Task: estimate the r2SCAN+rVV10 result for a Pb(111) coating on monazite-type LaPO<sub>4</sub>(001) (remark: this method failed a lab check: a work of adhesion's change between two substrates).
Answer: work of separation W<sub>sep</sub> 0.39 J m-2, metal–substrate work of adhesion W<sub>a</sub> (not exceeding 2σ_metal) 0.39 J m-2 and equilibrium wetting angle θ<sub>eq</sub> 99 deg

Q: What does r2SCAN give for an YB<sub>2</sub>/Si(100) stack?
A: The areal energy density of the interface is 0.98 J m-2.

Q: What does r2SCAN+rVV10 with HSE06 band edges give for P4/nmm BaHCl(101) on Pnnm RuP2(101)?
A: The VBO (BaHCl − RuP<sub>2</sub>) is -1.88 eV and the CBO (BaHCl − RuP<sub>2</sub>) is 1.51 eV.

Task: estimate the r2SCAN result for a FeNi<sub>3</sub>/β-Ga<sub>2</sub>O<sub>3</sub>(-201) stack.
Answer: areal energy density of the interface 2.06 J m-2